Compound & Case & Theory & Final-state length of the newly formed Ge–H bond [Å] \\
\hline
H-terminated Ge(111) (one H per surface Ge atom) & etch step (*Ge)SiH2(OH) + HCl(g) → *GeH + SiH2Cl(OH)(g) (HCl breaking the last Si-Ge back bond), in-plane cell area of 1.25 nm² & r²SCAN+rVV10 & 1.54 \\